Relaxed structures from a DFT study of interstitial O near the interface of Al2O3 on Ge(001)

They can include metastable forms and reference structures, such as a clean host or a free molecule. Learned potentials proposed many of the starting structures, and made any amorphous part.

A periodic cell (Al104Ge192H8O181, charge -1, net moment 1 μB), relaxed in HSE06:
485
Lattice="11.3521 11.3521 0 -11.3521 11.3521 0 0.9681 0.4424 29.8057" pbc="T T T"
O 8.522 8.716 0.075
O -2.759 8.756 0.117
Ge 4.976 10.414 0.424
Ge -6.324 10.536 0.442
Ge 2.055 13.368 0.395
Ge 4.383 15.614 0.365
Ge -9.293 13.294 0.527
Ge -6.962 15.568 0.488
Ge -0.77 4.834 0.742
Ge -3.871 12.761 0.682
Ge 7.388 12.75 0.673
Ge -0.753 16.233 0.721
Ge 1.057 6.518 0.81
Ge -3.845 7.464 0.822
Ge 1.088 17.898 0.78
Ge -3.884 18.764 0.812
Ge -1.409 9.736 0.892
Ge -1.485 21.042 0.855
O 1.612 11.605 1.169
Ge 0.294 3.005 1.941
Ge -8.01 11.627 1.893
Ge 5.839 14.237 1.863
Ge -5.375 14.266 1.924
Ge 0.307 14.402 1.907
Ge 3.098 17.089 1.916
Ge 3.062 5.716 1.963
Ge 5.849 8.727 2.023
Ge -5.492 8.787 1.997
Ge 3.171 11.113 1.986
Ge -2.556 5.775 2.086
Ge 0.207 8.394 2.124
Ge -2.504 17.176 2.09
Ge 0.24 19.814 2.062
Ge -2.556 11.417 2.193
Ge 8.742 11.403 2.154
Ge -9.607 10.102 3.222
Ge -4.101 4.329 3.326
Ge -6.889 7.244 3.319
Ge 4.421 12.832 3.336
Ge -1.095 1.518 3.377
Ge 4.478 7.182 3.37
Ge -1.016 12.875 3.373
Ge -3.99 15.714 3.373
Ge 1.756 15.679 3.438
Ge 1.749 4.282 3.477
Ge 1.731 9.797 3.47
Ge -4.001 10.005 3.546
Ge 7.324 9.992 3.544
Ge -6.725 12.922 3.494
Ge -1.227 7.146 3.622
Ge -1.179 18.573 3.608
Ge -2.604 2.935 4.758
Ge -5.438 5.818 4.765
Ge -8.271 8.666 4.763
Ge 0.367 11.409 4.798
Ge -11.009 11.46 4.779
Ge 5.871 11.466 4.831
Ge -2.516 14.278 4.781
Ge -5.398 17.141 4.8
Ge 0.281 5.694 4.887
Ge 3.107 8.475 4.944
Ge -5.371 11.47 4.917
Ge -8.196 14.27 4.912
Ge 3.117 14.253 4.859
Ge 0.305 17.092 4.86
Ge -2.597 8.613 4.976
Ge -2.596 19.985 4.972
Ge -1.179 4.304 6.249
Ge -6.839 10.036 6.242
Ge 7.348 12.867 6.223
Ge -1.132 15.691 6.25
Ge 4.534 15.725 6.218
Ge 1.69 18.579 6.233
Ge 1.669 7.1 6.344
Ge -4.032 7.167 6.297
Ge 4.517 10.005 6.261
Ge -1.11 10.056 6.267
Ge -9.632 12.845 6.285
Ge 1.722 12.834 6.282
Ge -3.922 12.889 6.277
Ge -6.789 15.728 6.275
Ge -4.008 18.525 6.309
Ge -1.111 21.43 6.256
Ge 3.12 17.144 7.648
Ge 0.257 2.917 7.676
Ge 3.131 5.731 7.736
Ge -2.566 5.751 7.675
Ge -5.432 8.625 7.684
Ge 0.263 8.599 7.697
Ge 5.938 8.622 7.701
Ge -8.219 11.432 7.701
Ge 3.133 11.421 7.7
Ge -2.521 11.464 7.705
Ge 8.796 11.479 7.669
Ge -5.368 14.301 7.687
Ge 0.275 14.275 7.672
Ge 5.953 14.31 7.656
Ge -2.544 17.107 7.681
Ge 0.269 19.977 7.677
Ge 1.685 4.323 9.125
Ge -1.165 7.18 9.12
Ge 4.523 7.207 9.111
Ge -3.98 10.039 9.096
Ge 1.691 10.022 9.091
Ge 7.38 10.043 9.1
Ge -6.794 12.867 9.11
Ge -1.122 12.887 9.125
Ge 4.552 12.871 9.098
Ge 10.205 12.88 9.113
Ge -3.946 15.703 9.107
Ge 1.697 15.72 9.081
Ge 7.386 15.694 9.092
Ge -1.148 18.548 9.112
Ge 4.514 18.559 9.09
Ge 1.691 21.383 9.089
Ge 0.289 5.78 10.549
Ge 5.983 5.797 10.476
Ge -2.583 8.613 10.54
Ge 3.086 8.612 10.512
Ge 8.78 8.619 10.539
Ge 0.312 11.466 10.506
Ge 5.998 11.489 10.547
Ge 11.652 11.467 10.499
Ge -8.264 14.238 10.539
Ge -2.551 14.289 10.547
Ge 3.088 14.265 10.511
Ge 8.789 14.29 10.539
Ge 0.297 17.14 10.54
Ge 5.973 17.149 10.463
Ge 3.084 19.963 10.504
Ge -5.352 11.481 10.553
Ge 4.554 4.364 11.827
Ge 4.553 15.719 11.822
Ge -6.853 10.049 11.876
Ge -1.137 10.087 11.883
Ge 4.5 10.056 11.875
Ge 10.218 10.088 11.888
Ge -1.099 15.678 11.95
Ge 1.673 1.484 12.015
Ge -1.109 4.319 11.951
Ge -4.019 7.185 11.96
Ge 1.683 7.242 11.984
Ge 7.342 7.191 11.963
Ge -3.923 12.886 12.023
Ge 1.682 12.853 12.003
Ge 7.426 12.887 12.021
Ge 1.686 18.597 11.983
Ge 3.169 5.749 13.263
Ge -2.526 5.759 13.327
Ge -5.498 8.641 13.312
Ge 5.854 8.644 13.309
Ge -5.419 14.377 13.319
Ge 5.931 14.38 13.317
Ge -2.52 17.113 13.328
Ge 3.172 17.103 13.262
Ge 0.259 8.754 13.361
Ge -8.222 11.399 13.405
Ge 3.133 11.412 13.4
Ge -2.408 11.485 13.425
Ge 8.943 11.489 13.424
Ge 0.262 20.105 13.364
Ge 0.198 2.851 13.466
Ge 0.205 14.206 13.463
Ge -4.017 10.079 14.604
Ge 7.333 10.081 14.601
Ge 1.789 4.298 14.653
Ge -1.179 7.3 14.689
Ge -6.715 12.831 14.724
Ge 4.639 12.834 14.726
Ge 1.794 15.652 14.652
Ge -1.177 18.652 14.692
Ge 4.466 7.182 14.761
Ge -3.894 15.662 14.782
Ge 7.456 15.661 14.783
Ge 4.468 18.533 14.763
Ge 1.635 10.138 14.924
Ge 1.636 21.484 14.929
Ge -1.232 12.967 15.144
Ge 10.115 12.967 15.147
Ge 0.406 5.883 15.839
Ge 0.409 17.235 15.838
Ge -5.085 6.046 16.002
Ge 6.263 6.045 16.002
Ge -2.81 8.573 16.04
Ge 8.537 8.573 16.036
Ge -4.915 11.835 15.984
Ge 6.436 11.834 15.985
Ge -8.255 14.131 16.115
Ge 3.1 14.133 16.117
Ge 2.776 8.346 16.161
Ge 2.779 19.696 16.164
Ge -3.431 13.816 16.391
Ge 7.915 13.815 16.394
Ge 0.569 0.434 16.571
Ge 0.571 11.788 16.576
O -3.897 7.24 16.678
O 7.446 7.243 16.675
O 1.493 7.056 16.823
O 1.496 18.407 16.823
H -0.312 5.203 17.02
H -0.309 16.552 17.017
O 1.762 1.902 17.097
O 1.765 13.257 17.098
O -2.251 9.487 17.384
O 9.087 9.495 17.378
H -5.437 11.472 17.36
H 5.913 11.469 17.36
O -4.965 14.492 17.38
O 6.382 14.489 17.38
O -7.755 9.105 17.467
O 3.592 9.103 17.467
O 3.582 3.535 17.648
O 3.584 14.889 17.649
O 5.781 5.84 17.726
O 5.787 17.194 17.726
O 0.355 10.997 18.088
O -2.641 13.675 18.056
O 8.704 13.674 18.061
O 0.351 22.342 18.079
O -4.866 9.152 18.204
O 6.47 9.151 18.209
Al -6.101 15.567 18.405
Al 5.25 15.572 18.404
Al 1.841 3.15 18.58
Al 0.989 6.755 18.591
Al -4.747 7.35 18.553
Al 6.593 7.349 18.553
Al 1.843 14.503 18.582
Al 0.987 18.102 18.588
Al -6.56 9.176 18.689
Al 4.777 9.168 18.698
O 1.692 5.09 18.806
O 1.692 16.44 18.802
O 0.058 3.065 18.983
Al -2.991 9.362 18.995
Al 8.35 9.365 18.988
Al -4.294 13.757 18.982
Al 7.047 13.755 18.986
O 0.06 14.413 18.986
O 1.263 8.325 19.179
O -5.55 12.608 19.201
O 5.792 12.605 19.202
O 1.257 19.672 19.18
O -0.599 6.203 19.334
O -0.605 17.55 19.323
O -3.205 7.57 19.392
Al 0.351 9.781 19.39
O -3.211 18.923 19.38
Al 0.344 21.128 19.38
Al -1.481 13.571 19.548
Al 9.865 13.576 19.543
O -6.286 7.682 19.577
O 5.058 7.673 19.585
O -4.756 15.289 19.734
O 6.591 15.291 19.73
O 4.364 4.77 19.829
O -1.282 9.158 19.836
O 4.366 16.143 19.823
O -1.29 20.509 19.825
O -6.888 10.4 19.916
O 4.453 10.387 19.931
Al -0.151 4.578 20.037
O -3.627 10.65 20.049
O 7.716 10.654 20.041
Al -0.154 15.929 20.034
O 2.49 3.014 20.228
Al -5.31 11.283 20.212
Al 6.029 11.277 20.211
O 2.496 14.371 20.228
Al 2.71 4.93 20.332
Al -1.556 7.435 20.335
O -3.232 13.238 20.344
Al 2.711 16.283 20.331
Al -1.568 18.783 20.318
O 8.108 13.243 20.351
O -1.076 12.053 20.568
O 10.267 12.054 20.553
O -1.585 3.737 20.68
O 1.365 10.693 20.702
O -1.586 15.089 20.682
O 1.365 22.052 20.685
O 2.958 6.578 21.086
Al -8.246 10.488 21.078
Al 3.102 10.477 21.105
Al -5.732 15.774 21.14
Al 5.624 15.794 21.137
O 2.954 17.937 21.074
O 1.065 4.968 21.277
Al 4.53 7.506 21.285
Al 8.541 11.668 21.349
O 1.062 16.328 21.269
Al 4.527 18.856 21.267
Al -2.799 11.663 21.355
Al 11.628 11.798 21.646
Al -2.946 14.468 21.61
Al 8.407 14.473 21.613
O 5.65 6.121 21.697
O -0.176 7.376 21.719
Al 0.282 11.796 21.668
O 5.664 17.495 21.693
O -0.196 18.73 21.702
O -2.564 6.992 21.823
O -2.585 18.331 21.804
Al 2.729 2.395 21.876
Al 1.401 6.61 21.93
Al 2.735 13.754 21.879
Al 1.391 17.975 21.909
O -7.829 9.005 21.991
O 3.515 8.996 22.026
O -5.072 11.531 21.98
O 6.272 11.515 21.979
O -7.89 12.013 22.003
O 3.463 12.014 22.008
O -5.089 8.528 22.105
O 6.242 8.503 22.1
O -6.79 14.648 22.064
O 4.56 14.681 22.057
O 0.979 1.893 22.324
Al -4.269 6.994 22.282
Al 7.068 6.97 22.279
O 0.986 13.251 22.325
O -4.096 15.562 22.331
O 7.269 15.588 22.32
O -2.547 13.021 22.572
O 8.824 13.024 22.571
O -2.834 10.343 22.68
O 8.499 10.335 22.661
Al -6.429 11.964 23.047
Al -1.326 18.466 23.039
Al -1.301 7.118 23.062
Al -4.573 9.874 23.114
Al 6.759 9.859 23.101
O 11.286 10.889 23.145
Al 4.919 11.952 23.054
O -0.056 10.904 23.176
O 2.577 3.254 23.5
O 2.586 14.61 23.497
O 1.718 6.692 23.59
O 1.708 18.07 23.566
Al -7.484 9.093 23.745
Al 3.847 9.079 23.795
Al -7.054 14.809 23.813
Al 4.306 14.824 23.812
Al 9.767 10.253 23.94
O -6.223 10.393 23.853
O 5.122 10.378 23.855
O -3.963 17.785 23.943
O -3.943 6.459 23.951
Al -1.566 10.259 23.972
Al 0.901 2.697 24.054
Al 0.915 14.042 24.059
Al -4.245 15.931 24.095
Al 7.125 15.955 24.085
O -0.962 5.793 24.226
O -1.319 8.472 24.181
O -0.988 17.155 24.206
O -1.353 19.821 24.156
O -6.522 13.179 24.309
Al -2.483 13.184 24.285
O 4.873 13.199 24.277
Al 8.886 13.195 24.286
O 4.461 18.971 24.339
O -1.035 2.9 24.409
O 4.435 7.591 24.378
O -1.063 14.243 24.402
O 7.402 14.14 24.53
O -6.054 16.122 24.522
O 5.319 16.145 24.512
O -8.747 10.045 24.625
Al 1.066 10.948 24.601
O -3.981 14.106 24.556
Al 1.053 22.273 24.559
Al 0.775 5.936 24.735
O 2.596 10.037 24.667
Al 0.757 17.302 24.698
O -4.198 9.13 24.837
O 7.13 9.104 24.82
O -2.305 11.566 24.99
O 9.051 11.562 24.963
O 1.318 1.241 25.057
O 1.32 12.615 25.085
O 0.82 15.615 25.138
O 0.866 4.249 25.192
Al -1.397 4.4 25.382
Al 4.886 6.337 25.438
Al -3.678 7.483 25.375
Al 7.626 7.455 25.366
Al -1.406 15.748 25.359
Al 4.923 17.729 25.405
O -0.101 10.082 25.612
O -3.192 16.054 25.648
O -0.128 21.42 25.573
O -3.172 4.724 25.652
Al -0.656 19.625 25.915
Al -0.599 8.302 25.957
Al 5.211 12.826 26.021
O 0.669 6.994 26.145
O 6.607 11.723 26.133
Al -6.16 12.82 26.051
O 0.655 18.382 26.091
Al 6.41 9.975 26.245
O -4.753 11.737 26.169
Al -4.911 9.987 26.271
Al -4.029 14.578 26.31
Al 7.338 14.596 26.289
O -2.278 7.68 26.414
Al -8.093 10.174 26.353
Al 3.225 10.198 26.423
O 3.753 11.961 26.391
O -2.319 18.986 26.39
O -4.991 6.901 26.457
O 6.33 6.866 26.464
O -7.627 11.953 26.466
O 2.736 14.533 26.56
O 3.738 17.313 26.641
O 2.744 3.106 26.685
O 3.758 5.874 26.724
Al -2.914 11.674 26.726
Al 8.409 11.655 26.685
Al -9.238 12.8 26.768
Al 2.19 12.841 26.843
O 8.552 13.48 26.818
O -5.668 14.32 26.811
O 5.715 14.317 26.782
O -6.462 9.614 26.934
O 4.879 9.615 26.945
O -2.815 13.489 26.886
Al 0.893 15.21 26.913
O 2.75 19.905 26.948
Al 0.899 3.842 26.969
O -0.91 4.052 27.048
O 2.765 8.507 26.956
O -0.918 15.414 27.022
O -9.665 10.986 27.216
Al 2.117 18.243 27.223
Al 2.135 6.854 27.276
O -3.418 9.985 27.326
O 7.911 9.954 27.296
O 1.749 11.022 27.299
Al -0.092 21.916 27.423
O 0.568 2.169 27.494
Al -0.001 10.606 27.501
O 0.593 13.566 27.515
Al 3.396 15.803 27.52
Al 3.43 4.365 27.634
O -1.331 11.748 27.587
O 9.976 11.727 27.569
O -0.665 20.259 27.634
O -0.605 8.939 27.679
Al -1.198 13.637 27.761
Al 10.124 13.612 27.753
O 1.718 16.513 27.777
O 1.756 5.103 27.877
Al -2.332 8.71 27.945
Al 8.962 8.655 27.924
Al 6.37 6.809 28.272
Al -4.91 6.854 28.269
Al 3.865 8.626 28.421
Al 3.881 19.971 28.408
O 2.765 12.888 28.714
O -3.33 7.538 28.898
H 5.672 10.316 28.855
H -5.783 10.483 28.892
O -5.115 16.536 28.898
O 6.437 16.603 28.936
O 2.527 18.704 28.942
O -3.377 18.811 28.889
O 2.502 7.355 28.984
O -6.115 7.77 29.029
Al -9.224 11.029 28.982
O -8.777 12.708 29.003
O 5.206 7.755 29.051
H -0.383 4.965 29.181
Al 2.24 11.241 29.237
O 3.978 15.374 29.169
H -0.37 16.383 29.158
O 0.415 22.11 29.291
O 3.945 3.76 29.376
O -8.042 9.93 29.433
O 3.355 9.967 29.398
O 0.481 10.847 29.351
O 9.498 13.902 29.39
O -1.78 13.954 29.415
O -4.05 12.085 29.706
O 7.193 12.055 29.747

A periodic cell (Al104Ge192H8O181, charge -2), relaxed in HSE06:
485
Lattice="11.3521 11.3521 0 -11.3521 11.3521 0 0.9681 0.4424 29.8057" pbc="T T T"
O 8.518 8.714 0.075
O -2.757 8.757 0.119
Ge 4.948 10.435 0.424
Ge 2.378 13.294 0.39
Ge 4.393 15.642 0.353
Ge -6.321 10.528 0.455
Ge -9.294 13.294 0.532
Ge -6.961 15.566 0.492
Ge -3.87 12.752 0.693
Ge 7.374 12.756 0.672
Ge -0.771 4.836 0.752
Ge 1.052 6.526 0.815
Ge -3.844 7.467 0.824
Ge -0.746 16.18 0.757
Ge 1.077 17.873 0.781
Ge -3.891 18.765 0.821
Ge -1.406 9.74 0.896
Ge -1.488 21.038 0.861
O 1.527 11.49 1.208
Ge 0.415 14.299 1.775
Ge 0.293 3.004 1.948
Ge -8.012 11.623 1.898
Ge 5.815 14.237 1.858
Ge -5.372 14.266 1.931
Ge 3.09 17.079 1.927
Ge 3.061 5.721 1.963
Ge 5.834 8.739 2.016
Ge -5.487 8.783 2.012
Ge 3.136 11.144 1.97
Ge -2.564 5.769 2.092
Ge 0.206 8.399 2.136
Ge -2.5 17.171 2.084
Ge 0.24 19.802 2.059
Ge -2.537 11.427 2.207
Ge 8.734 11.406 2.151
Ge -9.612 10.095 3.222
Ge -4.109 4.314 3.323
Ge -6.894 7.236 3.32
Ge 4.415 12.822 3.34
Ge -0.976 12.911 3.334
Ge -1.099 1.514 3.38
Ge 4.477 7.188 3.375
Ge 1.722 15.639 3.403
Ge -3.984 15.717 3.379
Ge 1.75 4.285 3.479
Ge 1.735 9.803 3.472
Ge -3.992 10.01 3.547
Ge 7.316 9.994 3.543
Ge -6.725 12.922 3.495
Ge -1.232 7.143 3.621
Ge -1.181 18.567 3.609
Ge -2.605 2.934 4.762
Ge -5.438 5.812 4.766
Ge -8.271 8.662 4.765
Ge 0.357 11.414 4.785
Ge -11.01 11.457 4.781
Ge 5.871 11.472 4.839
Ge -2.502 14.266 4.766
Ge 3.11 14.26 4.848
Ge -5.399 17.141 4.799
Ge 0.314 17.078 4.843
Ge 0.28 5.695 4.89
Ge 3.1 8.476 4.95
Ge -5.368 11.47 4.918
Ge -8.196 14.27 4.914
Ge -2.595 8.613 4.98
Ge -2.597 19.986 4.966
Ge -6.838 10.035 6.24
Ge 7.353 12.862 6.231
Ge -1.132 15.689 6.24
Ge 4.53 15.721 6.215
Ge 1.685 18.57 6.226
Ge -1.178 4.302 6.251
Ge 1.67 7.097 6.349
Ge -4.033 7.165 6.296
Ge 4.519 10.002 6.263
Ge -1.106 10.062 6.266
Ge -9.632 12.845 6.285
Ge 1.722 12.831 6.272
Ge -3.917 12.894 6.271
Ge -6.788 15.729 6.277
Ge -4.008 18.526 6.307
Ge -1.113 21.427 6.256
Ge 3.12 17.143 7.646
Ge 0.258 2.916 7.679
Ge 3.13 5.727 7.74
Ge -2.566 5.751 7.676
Ge -5.432 8.624 7.684
Ge 0.262 8.6 7.696
Ge 5.939 8.62 7.702
Ge -8.218 11.431 7.701
Ge 3.132 11.421 7.696
Ge -2.523 11.464 7.703
Ge 8.801 11.478 7.674
Ge -5.366 14.299 7.685
Ge 0.276 14.273 7.664
Ge 5.953 14.309 7.655
Ge -2.541 17.105 7.675
Ge 0.271 19.972 7.673
Ge 1.686 4.32 9.13
Ge -1.164 7.18 9.12
Ge 4.524 7.205 9.111
Ge -3.981 10.039 9.096
Ge 1.692 10.022 9.089
Ge 7.381 10.042 9.101
Ge -6.793 12.868 9.11
Ge -1.121 12.887 9.12
Ge 4.552 12.869 9.095
Ge 10.208 12.878 9.117
Ge -3.945 15.703 9.104
Ge 1.696 15.718 9.076
Ge 7.385 15.693 9.092
Ge -1.148 18.546 9.109
Ge 4.513 18.558 9.089
Ge 1.691 21.381 9.087
Ge -2.583 8.613 10.539
Ge 3.086 8.612 10.511
Ge 8.782 8.617 10.539
Ge 0.312 11.466 10.503
Ge 5.998 11.489 10.546
Ge -8.263 14.236 10.543
Ge -2.55 14.288 10.544
Ge 3.088 14.265 10.508
Ge 8.789 14.291 10.539
Ge -5.368 17.147 10.476
Ge 0.298 17.139 10.537
Ge 5.973 17.149 10.462
Ge 3.085 19.963 10.503
Ge 0.304 22.818 10.502
Ge 0.288 5.78 10.55
Ge -5.353 11.48 10.553
Ge 4.555 4.363 11.828
Ge 4.553 15.719 11.821
Ge -6.854 10.049 11.876
Ge -1.136 10.087 11.881
Ge 4.5 10.056 11.874
Ge 10.219 10.087 11.889
Ge -1.099 15.677 11.948
Ge 1.675 1.483 12.02
Ge -1.109 4.319 11.953
Ge -4.019 7.185 11.96
Ge 1.684 7.242 11.984
Ge 7.343 7.19 11.963
Ge -3.922 12.886 12.021
Ge 1.682 12.853 12
Ge 7.426 12.887 12.021
Ge 1.686 18.596 11.982
Ge 3.171 5.75 13.264
Ge -2.526 5.759 13.328
Ge -5.498 8.641 13.312
Ge 5.855 8.643 13.309
Ge -5.418 14.377 13.32
Ge 5.931 14.381 13.317
Ge -2.519 17.113 13.328
Ge 3.172 17.103 13.261
Ge 0.26 8.754 13.361
Ge -8.22 11.398 13.408
Ge 3.133 11.412 13.399
Ge -2.407 11.485 13.424
Ge 8.943 11.489 13.424
Ge 0.263 20.104 13.364
Ge 0.198 2.851 13.468
Ge 0.205 14.206 13.462
Ge -4.017 10.08 14.603
Ge 7.333 10.081 14.601
Ge 1.79 4.299 14.654
Ge -1.179 7.3 14.689
Ge -6.713 12.831 14.726
Ge 4.639 12.835 14.725
Ge 1.795 15.652 14.652
Ge -1.176 18.652 14.693
Ge 4.468 7.182 14.761
Ge -3.893 15.662 14.783
Ge 7.456 15.661 14.784
Ge 4.468 18.533 14.763
Ge 1.637 10.139 14.924
Ge 1.637 21.484 14.931
Ge -1.23 12.965 15.143
Ge 10.115 12.966 15.148
Ge 0.407 5.884 15.839
Ge 0.41 17.234 15.838
Ge -5.086 6.047 16.002
Ge 6.263 6.045 16.003
Ge -2.81 8.574 16.039
Ge 8.537 8.573 16.036
Ge -4.912 11.837 15.984
Ge 6.436 11.834 15.985
Ge -8.254 14.131 16.116
Ge 3.101 14.134 16.117
Ge 2.778 8.347 16.161
Ge 2.78 19.696 16.165
Ge -3.425 13.816 16.39
Ge 7.917 13.815 16.395
Ge 0.569 0.434 16.571
Ge 0.573 11.787 16.577
O -3.898 7.242 16.678
O 7.446 7.244 16.677
O 1.493 7.057 16.824
O 1.496 18.407 16.825
H -0.311 5.203 17.02
H -0.308 16.551 17.018
O 1.763 1.903 17.099
O 1.766 13.257 17.1
O -2.251 9.489 17.383
O 9.087 9.495 17.379
H -5.432 11.471 17.36
H 5.913 11.466 17.359
O -4.962 14.494 17.38
O 6.383 14.49 17.381
O -7.755 9.106 17.469
O 3.591 9.102 17.47
O 3.584 3.534 17.649
O 3.586 14.89 17.65
O 5.782 5.84 17.728
O 5.787 17.196 17.727
O 0.356 10.996 18.089
O -2.637 13.676 18.057
O 8.704 13.674 18.064
O 0.351 22.342 18.08
O -4.866 9.154 18.205
O 6.469 9.151 18.211
Al -6.098 15.566 18.406
Al 5.251 15.574 18.405
Al 1.842 3.152 18.58
Al 0.99 6.755 18.591
Al 6.593 7.349 18.555
Al -4.748 7.351 18.552
Al 1.844 14.503 18.583
Al 0.987 18.102 18.588
Al -6.559 9.178 18.69
Al 4.777 9.167 18.702
O 1.696 5.091 18.805
O 1.693 16.441 18.802
O 0.058 3.066 18.985
Al -2.989 9.363 18.994
Al 8.35 9.365 18.989
Al -4.29 13.758 18.982
Al 7.048 13.756 18.987
O 0.061 14.413 18.988
O 1.263 8.324 19.181
O -5.546 12.609 19.199
O 5.792 12.606 19.203
O 1.256 19.673 19.179
O -0.598 6.201 19.332
O -0.605 17.55 19.324
O -3.204 7.57 19.389
Al 0.353 9.782 19.393
O -3.21 18.923 19.38
Al 0.344 21.129 19.381
Al 9.864 13.576 19.546
O -6.286 7.684 19.579
O 5.058 7.674 19.589
Al -1.479 13.569 19.552
O -4.754 15.289 19.735
O 6.59 15.294 19.729
O 4.366 4.769 19.829
O -1.28 9.157 19.834
O 4.368 16.146 19.823
O -1.289 20.509 19.826
O -6.886 10.403 19.916
O 4.454 10.388 19.934
Al -0.152 4.577 20.039
O -3.624 10.651 20.049
O 7.716 10.656 20.04
Al -0.154 15.928 20.035
O 2.491 3.015 20.228
Al -5.306 11.285 20.212
Al 6.029 11.279 20.212
O 2.499 14.373 20.228
Al 2.712 4.932 20.332
Al -1.554 7.434 20.333
O -3.229 13.238 20.344
Al 2.713 16.284 20.332
Al -1.567 18.783 20.32
O 8.108 13.245 20.355
O -1.073 12.052 20.571
O 10.266 12.054 20.554
O -1.584 3.737 20.684
O 1.366 10.694 20.703
O -1.585 15.09 20.683
O 1.366 22.054 20.684
O 2.96 6.578 21.087
Al -8.244 10.491 21.078
Al 3.103 10.478 21.11
Al -5.73 15.774 21.142
Al 5.626 15.796 21.137
O 2.954 17.939 21.074
O 1.067 4.969 21.276
Al 4.532 7.509 21.291
O 1.063 16.328 21.268
Al 4.526 18.858 21.269
Al -2.798 11.662 21.361
Al 8.536 11.668 21.354
Al 11.627 11.798 21.647
Al -2.945 14.467 21.612
Al 8.409 14.472 21.619
O 5.651 6.12 21.697
O -0.176 7.375 21.716
Al 0.285 11.797 21.674
O 5.665 17.498 21.691
O -0.195 18.729 21.704
O -2.564 6.987 21.817
O -2.584 18.33 21.803
Al 2.73 2.396 21.876
Al 1.402 6.611 21.93
Al 2.736 13.756 21.881
Al 1.391 17.972 21.912
O -7.829 9.009 21.99
O 3.514 8.996 22.029
O -5.065 11.538 21.977
O 6.276 11.519 21.978
O -7.886 12.015 22.001
O 3.467 12.017 22.007
O -5.082 8.532 22.1
O 6.243 8.502 22.096
O -6.788 14.647 22.064
O 4.561 14.686 22.057
O 0.981 1.893 22.322
Al -4.268 6.997 22.279
Al 7.07 6.969 22.28
O 0.988 13.255 22.322
O -4.096 15.562 22.33
O 7.269 15.591 22.316
O -2.55 13.021 22.573
O 8.826 13.022 22.575
O -2.828 10.342 22.684
O 8.498 10.332 22.659
Al -6.423 11.969 23.044
Al -1.326 18.464 23.041
Al -1.304 7.114 23.059
Al -4.566 9.873 23.118
Al 6.758 9.855 23.104
O 11.288 10.888 23.144
Al 4.921 11.952 23.055
O -0.05 10.907 23.179
O 2.577 3.256 23.499
O 2.589 14.613 23.499
O 1.718 6.691 23.589
O 1.711 18.061 23.567
Al -7.481 9.1 23.745
Al 3.842 9.08 23.803
O -6.219 10.397 23.845
O 5.122 10.376 23.849
Al -7.054 14.81 23.814
Al 4.309 14.825 23.814
O -3.938 6.462 23.946
Al 9.768 10.252 23.939
O -3.961 17.784 23.942
Al -1.555 10.258 23.983
Al 0.901 2.698 24.055
Al 0.917 14.042 24.066
Al -4.245 15.931 24.096
Al 7.125 15.959 24.083
O -0.961 5.787 24.218
O -1.326 8.464 24.177
O -0.988 17.153 24.203
O -1.357 19.821 24.154
O -6.524 13.18 24.308
Al -2.486 13.184 24.288
O 4.878 13.2 24.275
Al 8.887 13.194 24.293
O 4.468 18.974 24.32
O -1.032 2.9 24.405
O 4.436 7.586 24.368
O -1.068 14.244 24.395
O 7.404 14.146 24.52
O -6.055 16.124 24.519
O 5.319 16.149 24.509
O -8.746 10.049 24.625
Al 1.067 10.956 24.618
O -3.985 14.107 24.554
Al 1.052 22.274 24.563
Al 0.773 5.935 24.733
O 2.592 10.036 24.669
Al 0.756 17.299 24.702
O -4.2 9.13 24.836
O 7.128 9.1 24.819
O -2.311 11.566 24.988
O 9.051 11.557 24.96
O 1.318 1.243 25.057
O 1.317 12.623 25.089
O 0.814 15.612 25.141
O 0.867 4.248 25.191
Al -1.397 4.399 25.379
Al 4.881 6.337 25.439
Al -3.681 7.483 25.374
Al 7.624 7.452 25.368
Al -1.404 15.743 25.358
Al 4.915 17.736 25.399
O -3.171 4.726 25.648
O -0.124 10.08 25.598
O -3.191 16.054 25.645
O -0.131 21.422 25.572
Al -0.665 19.629 25.915
Al -0.606 8.299 25.955
Al 5.212 12.822 26.022
O 0.66 6.99 26.143
O 6.61 11.718 26.127
Al -6.162 12.821 26.052
O 0.645 18.395 26.081
Al 6.409 9.971 26.246
O -4.757 11.737 26.167
Al -4.912 9.988 26.272
Al -4.029 14.579 26.31
Al 7.342 14.595 26.282
O -2.284 7.681 26.414
Al -8.095 10.178 26.357
Al 3.216 10.202 26.435
O 3.756 11.959 26.384
O -2.323 18.986 26.392
O -4.996 6.898 26.451
O 6.328 6.86 26.463
O -7.63 11.956 26.469
O 2.728 14.537 26.578
O 3.712 17.331 26.615
O 2.741 3.106 26.688
O 3.752 5.87 26.721
Al 8.408 11.65 26.683
Al -2.915 11.675 26.724
Al -9.241 12.801 26.774
O 8.563 13.478 26.791
O -5.668 14.321 26.809
O 5.727 14.307 26.778
O 2.762 8.497 26.946
O -6.466 9.611 26.922
O 4.875 9.604 26.93
Al 2.203 12.839 26.889
O -2.815 13.488 26.879
Al 0.888 15.201 26.921
Al 0.895 3.843 26.969
O -0.912 4.053 27.044
O -0.924 15.403 27.019
O 2.737 19.916 26.951
O -9.67 10.991 27.216
Al 2.097 18.256 27.221
Al 2.127 6.852 27.278
O -3.42 9.988 27.323
O 7.912 9.951 27.294
O 1.735 11.02 27.274
Al -0.095 21.916 27.428
O 0.564 2.17 27.493
Al -0.001 10.607 27.506
O 0.591 13.562 27.533
Al 3.368 15.835 27.515
Al 3.425 4.366 27.639
O -1.336 11.745 27.585
O 9.972 11.726 27.569
O -0.669 20.26 27.633
O -0.605 8.938 27.673
Al -1.199 13.633 27.768
Al 10.12 13.611 27.751
O 1.692 16.532 27.758
O 1.751 5.102 27.877
Al -2.331 8.718 27.948
Al 8.959 8.653 27.934
Al 6.37 6.803 28.273
Al -4.903 6.857 28.266
Al 3.861 8.617 28.411
Al 3.866 19.963 28.413
O 2.795 12.858 28.724
O 7.97 7.459 28.892
O -3.332 7.555 28.897
H 5.669 10.314 28.858
H -5.78 10.468 28.907
O -5.117 16.529 28.897
O 2.513 18.707 28.942
O 2.493 7.351 28.984
O 5.198 7.743 29.044
O -6.124 7.761 29.013
Al -9.23 11.03 28.985
O -8.785 12.71 29.005
O 6.495 16.621 28.958
O 4.001 15.462 29.126
H -0.382 4.957 29.192
H -0.368 16.437 29.175
O 0.473 10.83 29.34
Al 2.234 11.248 29.291
O 0.411 22.108 29.292
O 3.941 3.759 29.377
O -8.042 9.935 29.428
O 3.35 9.963 29.363
O 9.482 13.902 29.38
O -1.798 13.952 29.412
O 7.199 12.043 29.743
O -4.054 12.081 29.715
